Simulation summary

rev-vdW-DF2 predicts that interstitial iron within the layer of free-standing single-layer 2H-MoTe2 (remark: such values missed their lab check) has an acceptor level (0/-) above Ev of 1.24 eV, an acceptor level (0/-) below Ec of -0.14 eV, a (0/-1) charge transition level relative to the vacuum level of -3.84 eV, a double acceptor level (-/2-) above Ev of 2.06 eV, a double acceptor level (-/2-) below Ec of -0.95 eV and a (-1/-2) charge transition level relative to the vacuum level of -3.02 eV.
dielectric-dependent range-separated hybrid r²SCAN gives B on S's site in free-standing monolayer 2H-MoS2 (remark: such values missed their lab check) a donor level (+/0) above Ev of 0.21 eV, a donor level (+/0) below Ec of 2.54 eV, a (+1/0) charge transition level relative to the vacuum level of -6.45 eV, an acceptor level (0/-) above Ev of 1.19 eV, an acceptor level (0/-) below Ec of 1.57 eV and a (0/-1) charge transition level relative to the vacuum level of -5.47 eV.
G0W0@r²SCAN + r²SCAN relaxation energies predicts that Cr on Hf's site in HfZrO4 (Cmmm) (remark: less sure for a partly filled d or f shell; the host's gap may be too narrow; not converged with the cell's size; not checked against measurements) has a double donor level (2+/+) above Ev of 0.77 eV.
r²SCAN+rVV10+SOC gives OH-for-N substitution in a suspended h-BN monolayer (remark: one charge is never the lowest in HSE06 (negative U); such values missed their lab check) a double donor level (2+/+) above Ev of -0.80 eV, a (+2/+1) charge transition level relative to the vacuum level of -6.84 eV, a donor level (+/0) above Ev of -0.52 eV and a (+1/0) charge transition level relative to the vacuum level of -6.57 eV.
r²SCAN+rVV10 with HSE06 band edges predicts that the Mo interstitial (Mo_i) in zincblende indium antimonide (F-43m) (remark: an unsure finite-size correction; a lower state may be missing; spin-orbit coupling matters here, and is left out; less sure for a partly filled d or f shell; a charge may not be stable; this method missed its lab check) has a double donor level (2+/+) above Ev of 0.07 eV and a double donor level (2+/+) below Ec of 0.29 eV.
dielectric-dependent range-separated hybrid r²SCAN gives substitutional Bi on the S site in freestanding 2H-WS2 monolayer (remark: such values missed their lab check) a donor level (+/0) above Ev of 0.37 eV, a donor level (+/0) below Ec of 2.56 eV, a (+1/0) charge transition level relative to the vacuum level of -6.06 eV, an acceptor level (0/-) above Ev of 1.39 eV, an acceptor level (0/-) below Ec of 1.54 eV and a (0/-1) charge transition level relative to the vacuum level of -5.04 eV.
DD-RSH-CAM gives interstitial C in zinc-blende GaSb (F-43m) (remark: an unsure finite-size correction; a lower state may be missing; spin-orbit coupling matters here, and is left out; not converged with the cell's size; this method missed its lab check) an acceptor level (0/-) above Ev of 0.69 eV and an acceptor level (0/-) below Ec of 0.33 eV.
HSE06 predicts that one Au adatom on the S-terminated face of free-standing Janus MoSSe monolayer (2H phase) (remark: such values missed their lab check) has a donor level (+/0) above Ev of 0.86 eV, a donor level (+/0) below Ec of 1.25 eV, a (+1/0) charge transition level relative to the vacuum level of -5.21 eV, an acceptor level (0/-) above Ev of 2.24 eV, an acceptor level (0/-) below Ec of -0.14 eV and a (0/-1) charge transition level relative to the vacuum level of -3.83 eV.
G0W0@r²SCAN + r²SCAN relaxation energies gives substitutional Er in diamond (C) (remark: not converged with the cell's size; the host's gap may be too narrow; not checked against measurements; 4f levels left out) a donor level (+/0) above Ev of 1.37 eV and an acceptor level (0/-) above Ev of 2.69 eV.
r²SCAN with HSE06 band edges predicts that C substituting for Hf (C_Hf) in baddeleyite-type hafnium oxide (remark: the host's gap may be too narrow; the carriers probably lie mostly on the host's atoms) has a transition level (0/2-) above Ev of 4.15 eV and a transition level (0/2-) below Ec of 1.54 eV.
r²SCAN+rVV10 predicts that vanadium on W's site beside an adatom of H in free-standing monolayer 2H-WSe2 (remark: the same atoms are lower as another defect; such values missed their lab check) has an acceptor level (0/-) above Ev of 1.42 eV, an acceptor level (0/-) below Ec of 0.28 eV and a (0/-1) charge transition level relative to the vacuum level of -3.93 eV.
HISS predicts that N substituting for O (N_O) in monoclinic gallium oxide (on O bonded to 3 Ga at 1.87 Å on average, magnetization 0 μB per cell at charge +1 and 1 μB per cell at charge 0) (remark: this method missed its lab check) has a donor level (+/0) above Ev of 2.10 eV and a donor level (+/0) below Ec of 3.29 eV.
HSE06 gives Cr substituting for Ti (Cr_Ti) in rutile titanium dioxide (P4_2/mnm) (remark: less sure for a partly filled d or f shell; a charge may not be stable; the host's gap is unsure; this method missed its lab check) a donor level (+/0) above Ev of 0.84 eV, a donor level (+/0) below Ec of 2.57 eV, an acceptor level (0/-) above Ev of 1.01 eV and an acceptor level (0/-) below Ec of 2.40 eV.
DD-RSH-CAM gives the C interstitial (C_i) in ordered In0.75Al0.25As (P-43m) (atomically ordered alloy) (remark: a charge may not be stable; a lower state may be missing; spin-orbit coupling matters here, and is left out; this method missed its lab check) a double donor level (2+/+) above Ev of 0.13 eV and a double donor level (2+/+) below Ec of 1.02 eV.
DD-RSH-CAM predicts that Mo on Ba's site in tetragonal BaTiO3 (P4mm) (remark: the perfect host is probably unstable at 0 K; less sure for a partly filled d or f shell) has a transition level (4+/3+) above Ev of 2.12 eV, a transition level (4+/3+) below Ec of 2.24 eV, a triple donor level (3+/2+) above Ev of 2.59 eV and a triple donor level (3+/2+) below Ec of 1.76 eV.
r²SCAN+rVV10+SOC predicts that Sb adatom on a freestanding GaS monolayer (remark: such values missed their lab check) has a double donor level (2+/+) above Ev of -0.80 eV, a double donor level (2+/+) below Ec of 3.61 eV, a (+2/+1) charge transition level relative to the vacuum level of -7.29 eV, a donor level (+/0) above Ev of 1.04 eV, a donor level (+/0) below Ec of 1.76 eV and a (+1/0) charge transition level relative to the vacuum level of -5.45 eV.